Computed values

[HISS] a regular Si-Si bond with added 2 Cl near the interface of nitrided SiO2 on Si(001), 1.2 Å into the Si from interface 1 (remark: one site in one model; the defect moves or rebonds away from this site; not checked against measurements): energy released on binding 2 free Cl atoms at constant charge 0 = 3.26 eV, E_bind (positive = bound) referenced to 2 Cl atoms in vacuum, EF = (E_VBM + E_CBM)/2 of Si = 3.26 eV